First-principles data

According to DFT-LDA, ordered Ta₀.₅Nb₀.₅Mo₃ [P4/mmm, no. 123] has a density of states N(E) averaged over approximately EF ± 0.4 eV of 0.535 states/eV per atom.
At the GGA-PBEsol level, the Al_Cu× defect in TiCuAl [P6̄m2, no. 187] (36-atom supercell) shows a density of states N(E) averaged over approximately EF ± 0.4 eV of 0.721 states/eV per atom.
According to EV93, Sn₃Si₃CGe₅ [Cm, no. 8] has a density of states N(E) averaged over approximately EF ± 0.4 eV of 0.036 states/eV per atom.
According to r²SCAN, the Sn_Ge defect (6-fold site) in LaOsGe₃ [I4mm, no. 107] (dopant: Sn, 6.67%) has a density of states N(E) averaged over approximately EF ± 0.4 eV of 0.360 states/eV per atom.
According to HSE, W₂IrCo [P4/mmm, no. 123] has a density of states N(E) averaged over approximately EF ± 0.4 eV of 0.368 states/eV per atom.
According to OFR2, As substituting for Si (next to 1 C) in Si3C [P-3m1] (4.17% As) has a density of states N(E) averaged over approximately EF ± 0.4 eV of 0.193 states/eV per atom.
At the r²SCAN level, La₇Ir₂Te₂ [Imm2, no. 44] shows a density of states N(E) averaged over approximately EF ± 0.4 eV of 0.962 states/eV per atom.
At the AM05 level, a neutral In-on-Mg antisite (site 3 of 5) in Mg14InBi [P4/mmm] (32-atom cell) shows a density of states N(E) averaged over approximately EF ± 0.4 eV of 0.419 states/eV per atom.